Computed values

Within DFT-HSE06, a (010) slab of ordered Cs0.4Li0.6Br in C2/m (6.5 Å thick film) is found to have an electron affinity (EA) of 1.42 eV. A (11-20) slab of ScInAl in P-6m2 (13.9 Å thick film) was studied in r²SCAN+D3(BJ), where its computed energy band gap equals 0.00 eV. A (100) slab of ordered GaP0.6As0.4 in C2 (4.4 Å thick film) was studied in DFT-PBEsol, where its computed lowest direct band-gap energy E_dir equals 0.358 eV. Measurements on GaP0.6As0.4 (alloy, F-43m) find a smallest direct gap of 2.16 eV (polycrystal, 1e+17 carriers per cm³, 300 K, electroreflectance). A neutral vacant tantalum site (site 1 of 2) in HfTa2VC3 in R3m (28 atoms/cell) was studied in DFT-r2SCAN, where its mean outward relaxation of the nearest neighbours around the defect equals 0.049 Å and its largest displacement of a host atom equals 0.095 Å. Within DFT-HSE06, SnNb2O6 in C2/c is found to have a computed lowest direct band-gap energy E_dir of 2.808 eV. A neutral vacant palladium site (12-fold site) in Pd6SnSb2 in P-62m (27 atoms/cell) was studied in r²SCAN+SOC, where its DOS near E_F (about ±0.4 eV) equals 0.380 states/eV per atom. A neutral vacant hafnium site (6-fold site) in ScHf5Si4 in P4/m (40 atoms/cell) was studied in mBEEF, where its DOS near E_F (about ±0.4 eV) equals 0.683 states/eV per atom. A (100) slab of NaAg2Cl3 in I4/mmm (9.7 Å thick film) was studied in DFT-r2SCAN, where its electron affinity (EA) equals 3.48 eV. Within DFT (LDA), a (100) slab of Y5P4S in I4/m (8.8 Å thick film) (remark: doubtful: it includes the strain energy of another functional's geometry) is found to have a surface formation energy of 1.25 J/m². Within DFT-HSE06, YbScBi4O8I2 in I4/mmm is found to have a DOS near E_F (about ±0.4 eV) of 0.271 states/eV per atom. Within OFR2, a neutral vacant tin site in TiAu2Sn in P4/mmm (32 atoms/cell) is found to have a DOS near E_F (about ±0.4 eV) of 0.827 states/eV per atom. A neutral Mo vacancy in Ta3Mo2 in I4/mmm (25-atom cell, Mo-rich) was studied in r²SCAN+SOC, where its formation enthalpy equals 3.33 eV.